Computed values

r2SCAN meta-GGA predicts that a Ga atom (bonded to 4 O; 3.65 Å from the defect) at interstitial H (charge -1; as a hydroxyl; nearest metals Zn at 2.5 Å, Ga at 2.5 Å, Zn at 2.5 Å, Ga at 2.7 Å and Zn at 3.0 Å) in amorphous In-Ga-Zn oxide (In:Ga:Zn = 1:3:6) (remark: not checked against measurements; a learned potential made the glass; metals trap two of the electrons, and in HSE06 such forms are almost never as stable as charge +1; includes a lasting rearrangement of the glass; without the cell's charged background, about 0.2 eV higher per unit of positive charge; with the core hole its sign may differ) has an initial-state Ga 1s core-level binding energy shift relative to the Ga average in the defect-free film of -0.02 eV and an initial-state Ga 1s core-level binding energy shift relative to the same atom in the defect-free structure of -0.10 eV.